Computed values

formula; space group; theory; result
AgBiO2; Aem2; HSE06 with spin-orbit coupling; "band gap with spin-orbit coupling in HSE06 1.59 eV; spin splitting at the valence edge in HSE06 18 meV; linear coefficient of the valence edge's spin splitting in HSE06 0.29 eV Å; share of Rashba's pattern in the valence edge's spins in HSE06 64 %; share of the valence edge's spins on one axis in HSE06 98 %; overall share of the valence edge's spins on one axis in HSE06 98 %"
SrPb2BiAuS5; Cm; HSE06 with spin-orbit coupling; "band gap with spin-orbit coupling in HSE06 1.05 eV; spin splitting at the valence edge in HSE06 68 meV; spin splitting at the conduction edge in HSE06 120 meV; linear coefficient of the conduction edge's spin splitting in HSE06 1.50 eV Å; share of Rashba's pattern in the conduction edge's spins in HSE06 75 %; share of the conduction edge's spins on one axis in HSE06 91 %"
K4Pd2PoSe2S; Pmm2; HSE06 with spin-orbit coupling; "band gap with spin-orbit coupling in HSE06 0.54 eV; spin splitting at the valence edge in HSE06 502 meV; spin splitting at the conduction edge in HSE06 101 meV; valley splitting of the valence edge in HSE06 502 meV; excess of the least direct gap over the band gap with spin-orbit coupling in HSE06 0.93 eV"
LiTiPtGa; F-43m; HSE06 with spin-orbit coupling; "band gap with spin-orbit coupling in HSE06 1.75 eV; spin splitting at the valence edge in HSE06 41 meV; linear coefficient of the valence edge's spin splitting in HSE06 0.17 eV Å; share of Rashba's pattern in the valence edge's spins in HSE06 0.00 %; spin splitting at the conduction edge in HSE06 122 meV; valley splitting of the valence edge in HSE06 0.000 meV"
Pb2BiAuS4; Cm; HSE06 with spin-orbit coupling; "band gap with spin-orbit coupling in HSE06 0.87 eV; spin splitting at the valence edge in HSE06 29 meV; spin splitting at the conduction edge in HSE06 6 meV; linear coefficient of the conduction edge's spin splitting in HSE06 0.31 eV Å; share of Rashba's pattern in the conduction edge's spins in HSE06 28 %; share of the conduction edge's spins on one axis in HSE06 63 %"
Hg3O; P3_121; HSE06 with spin-orbit coupling; "band gap with spin-orbit coupling in HSE06 0.62 eV; spin splitting at the valence edge in HSE06 21 meV; spin splitting at the conduction edge in HSE06 0.000 meV; linear coefficient of the conduction edge's spin splitting in HSE06 0.09 eV Å; share of Rashba's pattern in the conduction edge's spins in HSE06 0.00 %; share of the conduction edge's spins on one axis in HSE06 88 %"
BiAl2SbP2TeS8; P1; HSE06 with spin-orbit coupling; "band gap with spin-orbit coupling in HSE06 0.27 eV; spin splitting at the valence edge in HSE06 44 meV; linear coefficient of the valence edge's spin splitting in HSE06 0.47 eV Å; share of Rashba's pattern in the valence edge's spins in HSE06 20 %; share of the valence edge's spins on one axis in HSE06 77 %; overall share of the valence edge's spins on one axis in HSE06 77 %"
Sb2PTe3I3; P31m; HSE06 with spin-orbit coupling; "band gap with spin-orbit coupling in HSE06 0.78 eV; spin splitting at the valence edge in HSE06 237 meV; spin splitting at the conduction edge in HSE06 272 meV; linear coefficient of the conduction edge's spin splitting in HSE06 2.70 eV Å; share of Rashba's pattern in the conduction edge's spins in HSE06 100 %; share of the conduction edge's spins on one axis in HSE06 50 %"